Computed values

Task: estimate the r²SCAN+D3(BJ) result for AgCNS (space group P2₁/m, no. 11).
Answer: crystal density 3.792 g/cm^3, mean nearest-neighbour (NN) spacing 1.600 angstrom, cell length a 4.121 angstrom, unit-cell parameter b 6.283 angstrom, lattice constant c 5.930 angstrom and ∠(a, c) of the conventional cell 108.8 deg
Experiment gives AgCNS (C2/c) a density of 3.746 g/cm³.

Task: estimate the DFT-PBEsol result for a neutral silicon vacancy (V_Si) (next to 2 Si) in Si₄Y₃ (space group Cmcm, no. 63) (supercell of 28 atoms, under silicon-rich conditions).
Answer: formation energy E_f 2.37 eV

Q: What does PBEsol+DMFT give for Co₅Cu₂Ru (space group Immm, no. 71)?
A: The largest local d moment surviving at long times in the paramagnet is 0.978 μB, the maximum instantaneous local moment of a d shell is 1.673 μB and the mass enhancement factor is 2.545.

Task: estimate the PET-OMat-S (machine-learned potential) result for Re3PtFe4 (space group Fmm2).
Answer: V/N 12.7 Å³/atom

Q: What does HSE06+D3 give for a sheet of SiTe (space group C2) (1 layer)?
A: The cleavage energy is 0.17 J/m^2.

Q: What does MS-PBEl give for BiSb₃Ti₄ (space group R3, no. 146)?
A: The near-Fermi-level density of states (DOS, window half-width ≈ 0.4 eV) is 0.595 states/eV per atom.

Task: estimate the DFT-PBEsol result for the (100) Au₃Cu₂Pd₃ surface (space group Immm, no. 71) (5.9 Å thick film).
Answer: near-Fermi-level density of states (DOS, window half-width ≈ 0.2 eV) 0.634 states/eV per atom

Task: estimate the BEEF-vdW result for Cu₂Se₂SiTe₂Zn (space group Fmm2, no. 42).
Answer: E_form -0.26 eV/atom

Q: What does LAK give for KAg3ZrSeS3 (space group R3m) (remark: doubtful: the cell and its end members may not have kept one structure)?
A: The excess enthalpy over a mechanical mixture of P-43m KAg₃ZrSe₄ and P-43m KAg₃ZrS₄ is -2.465 meV/atom.

Q: What does DFT-HSE06 give for AlIn₃Pt₄Ta₄ (space group P-43m, no. 215)?
A: The average electron effective mass is 0.77 mₑ.

Task: estimate the DFT-r2SCAN result for a niobium substitutional on titanium (Nb_Ti) in Cr₂Si₃Ti₃ (space group P6₃/mcm, no. 193) (sublattice concentration 1/12).
Answer: cell length a 7.209 angstrom, lattice constant c 4.811 angstrom, avg. dopant–NN distance (15 neighbors) 2.890 angstrom and change in average atomic volume 0.389 %

Task: estimate the B1WC result for a neutral platinum vacancy (V_Pt) in HfPtS₄ (space group P-3m1, no. 164) (24-atom host supercell).
Answer: theoretical largest energy gap near the Fermi level 1.192 eV and theoretical ε(lowest unoccupied) − ε(highest occupied) 1.192 eV

Q: What does DFT-r2SCAN give for the (110) Ba₅Mg surface (space group P4/mmm, no. 123) (6.1 Å thick film) (remark: doubtful)?
A: The near-Fermi-level density of states (DOS, window half-width ≈ 0.2 eV) is 1.356 states/eV per atom.

Task: estimate the DFT-HSE06 result for zinc telluride (space group P6₄22, no. 181).
Answer: cell length a 4.313 angstrom, lattice constant c 9.730 angstrom, crystal density 6.133 g/cm^3, mean nearest-neighbour (NN) spacing 2.698 angstrom and shortest nearest-neighbor distance 2.698 angstrom
Measurements on ZnTe (zincblende, F-43m) find a density of 5.6 g/cm³ (300 K).

Task: estimate the DFT-PBEsol result for a (100)-oriented film of GeHfTe (~10 Å thick, outermost Ge replaced by Sn) (remark: doubtful).
Answer: near-Fermi-level density of states (DOS, window half-width ≈ 0.2 eV) 0.303 states/eV per atom

Task: estimate the r²SCAN+D3(BJ) result for S₃SeZr₂ (space group C2/m, no. 12).
Answer: E_form -1.80 eV/atom

Q: What does BLYP give for Hf₂N₈Sc₃Ti₃ (space group C2/m, no. 12)?
A: The near-Fermi-level density of states (DOS, window half-width ≈ 0.4 eV) is 0.355 states/eV per atom.

Task: estimate the DFT-r2SCAN result for the (101) Cu₄PdPt₅ surface (space group P4/mmm, no. 123) (10.8 Å thick film).
Answer: workfunction 4.99 eV

Q: What does DFT-HSE06 give for the (100) surface of V2AgO6 (space group P-1) (3.5 Å film)?
A: The EA is 5.96 eV.

Q: What does DFT-r2SCAN give for a niobium substitutional on tantalum (Nb_Ta) in Hf₂MoSi₂Ta (space group Pmc2₁, no. 26) (sublattice concentration 1/4)?
A: The energy of substitution is -0.03 eV.

Task: estimate the DFT-r2SCAN result for Al₂PSb (space group Pmn2₁, no. 31).
Answer: E_form -0.42 eV/atom

Q: What does DFT-PBEsol give for a neutral gold vacancy (V_Au) in Au₂Ni₇ (space group P-31m, no. 162) (supercell of 27 atoms, under gold-rich conditions)?
A: The formation energy E_f is 0.52 eV.

Q: What does DFT-PBEsol give for a neutral phosphorus vacancy (V_P) in CdLiPSe₄ (space group I-4, no. 82) (35-atom supercell, referenced to the pure elements)?
A: The formation energy E_f is 2.44 eV.

Task: estimate the optB88-vdW result for NbSi (space group P2₁3, no. 198).
Answer: theoretical bandgap 0.00 eV